DFT results

Within LDA, tetragonal MoIr2Al (P4/mmm, No. 123) is found to have a lowest q = 0 optical phonon frequency ν_opt (minus sign if imaginary) of 115.9 cm-1.